Computed values

According to Boltzmann equation in PBEsol, AlGe2Si2As in Pmn2_1 (temperature: 300) has an isotropic average of κph at T = 300 K from the Peierls-Boltzmann equation at the PBEsol level of 52.72 W m⁻¹ K⁻¹, a PBEsol Boltzmann-transport lattice thermal conductivity κl along the lowest-κ direction at 300 K of 42.40 W m⁻¹ K⁻¹, a max/min anisotropy ratio of κ_lat at 300 K from Boltzmann transport calculations using the PBEsol functional of 1.56, an average fractional linewidth Γ/ω at T = 300 K from the phonon BTE with PBEsol force constants of 0.24 % and a ratio of off-diagonal to total phonon thermal conductivity at 300 K in a PBEsol BTE calculation of 1.39 %. At the Boltzmann equation in PBEsol level, Sn2GeTe3 in P3m1 (temperature: 300) shows an isotropic average of κph at T = 300 K from the Peierls-Boltzmann equation at the PBEsol level of 1.84 W m⁻¹ K⁻¹, a PBEsol Boltzmann-transport lattice thermal conductivity κl along the lowest-κ direction at 300 K of 1.74 W m⁻¹ K⁻¹, a max/min anisotropy ratio of κ_lat at 300 K from Boltzmann transport calculations using the PBEsol functional of 1.08, an average fractional linewidth Γ/ω at T = 300 K from the phonon BTE with PBEsol force constants of 4.17 % and a ratio of off-diagonal to total phonon thermal conductivity at 300 K in a PBEsol BTE calculation of 18.88 %. At the Boltzmann equation in PBEsol level, Ga3Rh5O12 in R3 (temperature: 300) shows an isotropic average of κph at T = 300 K from the Peierls-Boltzmann equation at the PBEsol level of 24.47 W m⁻¹ K⁻¹, a PBEsol Boltzmann-transport lattice thermal conductivity κl along the lowest-κ direction at 300 K of 24.43 W m⁻¹ K⁻¹, a max/min anisotropy ratio of κ_lat at 300 K from Boltzmann transport calculations using the PBEsol functional of 1.00, an average fractional linewidth Γ/ω at T = 300 K from the phonon BTE with PBEsol force constants of 0.83 % and a ratio of off-diagonal to total phonon thermal conductivity at 300 K in a PBEsol BTE calculation of 1.33 %. According to Boltzmann equation in PBEsol, CoBO3 in R-3c (temperature: 300) has an isotropic average of κph at T = 300 K from the Peierls-Boltzmann equation at the PBEsol level of 58.61 W m⁻¹ K⁻¹, a PBEsol Boltzmann-transport lattice thermal conductivity κl along the lowest-κ direction at 300 K of 56.10 W m⁻¹ K⁻¹, a max/min anisotropy ratio of κ_lat at 300 K from Boltzmann transport calculations using the PBEsol functional of 1.07, an average fractional linewidth Γ/ω at T = 300 K from the phonon BTE with PBEsol force constants of 0.57 % and a ratio of off-diagonal to total phonon thermal conductivity at 300 K in a PBEsol BTE calculation of 0.54 %. At the Boltzmann equation in PBEsol level, Cu4TiSe4 in P-43m (temperature: 300) shows an isotropic average of κph at T = 300 K from the Peierls-Boltzmann equation at the PBEsol level of 4.00 W m⁻¹ K⁻¹, a PBEsol Boltzmann-transport lattice thermal conductivity κl along the lowest-κ direction at 300 K of 4.00 W m⁻¹ K⁻¹, a max/min anisotropy ratio of κ_lat at 300 K from Boltzmann transport calculations using the PBEsol functional of 1.00, an average fractional linewidth Γ/ω at T = 300 K from the phonon BTE with PBEsol force constants of 3.09 % and a ratio of off-diagonal to total phonon thermal conductivity at 300 K in a PBEsol BTE calculation of 2.85 %. At the Boltzmann equation in PBEsol level, IrPTe in Pca2_1 (temperature: 300) shows an isotropic average of κph at T = 300 K from the Peierls-Boltzmann equation at the PBEsol level of 34.14 W m⁻¹ K⁻¹, a PBEsol Boltzmann-transport lattice thermal conductivity κl along the lowest-κ direction at 300 K of 30.78 W m⁻¹ K⁻¹, a max/min anisotropy ratio of κ_lat at 300 K from Boltzmann transport calculations using the PBEsol functional of 1.20, an average fractional linewidth Γ/ω at T = 300 K from the phonon BTE with PBEsol force constants of 0.17 % and a ratio of off-diagonal to total phonon thermal conductivity at 300 K in a PBEsol BTE calculation of 0.15 %. According to Boltzmann equation in PBEsol, β-Ga2O3 (temperature: 300) has an isotropic average of κph at T = 300 K from the Peierls-Boltzmann equation at the PBEsol level of 16.39 W m⁻¹ K⁻¹, a PBEsol Boltzmann-transport lattice thermal conductivity κl along the lowest-κ direction at 300 K of 12.07 W m⁻¹ K⁻¹, a max/min anisotropy ratio of κ_lat at 300 K from Boltzmann transport calculations using the PBEsol functional of 1.76, an average fractional linewidth Γ/ω at T = 300 K from the phonon BTE with PBEsol force constants of 1.40 % and a ratio of off-diagonal to total phonon thermal conductivity at 300 K in a PBEsol BTE calculation of 2.00 %. Measurements on it find a thermal conductivity of 21 W/(m K) (β). At the Boltzmann equation in PBEsol level, Mg2PbAs2 in P-3m1 (temperature: 300) shows an isotropic average of κph at T = 300 K from the Peierls-Boltzmann equation at the PBEsol level of 1.41 W m⁻¹ K⁻¹, a PBEsol Boltzmann-transport lattice thermal conductivity κl along the lowest-κ direction at 300 K of 1.32 W m⁻¹ K⁻¹, a max/min anisotropy ratio of κ_lat at 300 K from Boltzmann transport calculations using the PBEsol functional of 1.11, an average fractional linewidth Γ/ω at T = 300 K from the phonon BTE with PBEsol force constants of 3.70 % and a ratio of off-diagonal to total phonon thermal conductivity at 300 K in a PBEsol BTE calculation of 6.00 %.